crystal, symmetry, system, method, result
Al2Pt5Mg, I4/mmm, -, r²SCAN, density of states within about 0.2 eV of the Fermi level 0.295 states/eV per atom
Co3MnHf2, R-3m, (0001) in-plane biaxial strain of -1.5%, PET-OMat-S (machine-learned potential), volume 13 Å³/atom